{"formula": "SiH4 on Ru(0001) with 3.1 Me-amd nm⁻² preadsorbed", "case": "1.59 nm² cell, Me-amd: N,N'-dimethylacetamidinate", "xc": "rev-vdW-DF2", "remark": "this method missed its lab check on clean surfaces; an adsorbed state may be short-lived; it may split as it lands", "adsorption energy E_ads (negative = bound) [eV]": -1.89}
{"formula": "breakup of surface-bound CHC into adsorbed CH and a C adatom on the (111) face of iridium already carrying 5.8 nitrogen atoms per square nanometer", "case": "periodic surface cell of 1.03 square nanometres", "xc": "harmonic transition-state theory on r2SCAN+rVV10//rev-vdW-DF2", "remark": "the same calculation in rev-vdW-DF2 missed its lab check on clean surfaces' barriers; the layer rearranges into a higher form than its reference, and a lower one may exist", "base-10 logarithm of the forward reaction rate constant in s⁻¹ at 200 °C": -1.9, "base-10 logarithm of the forward reaction rate constant in s⁻¹ at 300 °C": 0.7, "base-10 logarithm of the forward reaction rate constant in s⁻¹ at 400 °C": 2.5}
{"formula": "O vacancy plus H close to the interface between monoclinic-phase HfO2(001) and amorphous SiO2", "case": "z = 2.0 Å into amorphous SiO2, with z = 0 at interface 1", "xc": "DFT (r2SCAN)", "remark": "one site in one model; the passivant doesn't stay bonded at the defect; includes a wider rearrangement of the stack; the same calculation in HSE06 missed its lab check", "+3/+1 transition energy with respect to the valence-band top of monoclinic HfO2 [eV]": 1.96}
{"formula": "wet-chemical oxidation of the Si-H bond in a Si(SiH3)3-H cluster representing silicon by aqueous HO2⁻", "case": "no additional explicit water molecules, 1 M etchant, stepwise oxidation", "xc": "PBE0-D3(BJ)/SMD//B3LYP-D4", "remark": "this method missed its lab check; with so few waters the separated reactants lie too high, so the etchant seems too reactive", "ΔG of the reactant complex vs. separated reactants (25 °C) [kJ/mol]": 25.4, "relative Gibbs energy of the intermediate adduct (25 °C, separated reactants taken as zero) [kJ/mol]": -7.4, "free energy of the second transition state (formation of the H-O bond with cleavage of the Si-H and O-O bonds) with respect to the isolated reactants at 25 °C [kJ/mol]": 45.3, "ΔGPC relative to isolated reactants (T = 25 °C) [kJ/mol]": -419.3}